Calculated properties

Q: What does Boltzmann equation in PET-MAD, on a structure that the potential relaxed and DFT didn't give for PaRbO3 (space group Pm-3m) (temperature: 300)?
A: The average κL at 300 K (MLIP, BTE) is 4.00 W m⁻¹ K⁻¹, the largest eigenvalue of the κl tensor at 300 K (MLIP + BTE) is 4.00 W m⁻¹ K⁻¹, the Boltzmann-transport lattice thermal conductivity κl along the poorest-conducting direction at 300 K from a machine-learned force field is 4.00 W m⁻¹ K⁻¹, the lattice thermal conductivity anisotropy ratio κ_max/κ_min at 300 K (BTE, machine-learned potential) is 1.00, the isotopically pure mean κL at 300 K (MLIP, BTE) is 4.00 W m⁻¹ K⁻¹ and the average fractional linewidth Γ/ω at T = 300 K from the phonon BTE with an ML potential is 6.49 %.

Task: estimate the r2SCAN result for a (101)-oriented surface of MnMgB4 (space group Pbam).
Answer: workfunction 4.2 eV

Task: estimate the r2SCAN-L result for PdBaF4 (space group P42/mmc) (element: F).
Answer: average nuclear shielding constant of fluorine-19 512 ppm and intersite ¹⁹F chemical shielding spread 0 ppm

Q: What does r2SCAN+rVV10 give for a (110)-oriented surface of WOCl4 (tungsten oxytetrachloride) (space group I4)?
A: The E_vac − E_VBM is 8.0 eV.

Task: estimate the Meep, on r2SCAN with the gap of HSE06 result for Tl2AgBrCl2 (space group P1).
Answer: extinction ratio of the wire grid at 193 nm 36.1 dB and optical transmission through the wire-grid polarizer (WGP) at 193 nm 26 %

Q: What does r2SCAN+U with independent particles and r2SCAN+U's gap, where absorption reaches 1 per μm give for WVYNaO6 (space group P21) (gap: own, wavelength: 589, thickness: 30) (remark: by direct transitions alone, 0.17 eV above the indirect gap)?
A: The photon energy at α = 1 × 10⁴ cm⁻¹ is 1.28 eV.

Task: estimate the r2SCAN result for Co3FeNb2Sb3 (space group Imm2).
Answer: crystal density 8.46 g/cc, E_compound − E_competing phases 93 meV per atom and cohesive energy (E_coh) 4.60 eV/atom

Q: What does r2SCAN+rVV10 give for AlBeKAsP (space group Imm2)?
A: The G is 26 GPa and the modulus of elasticity is 66 GPa.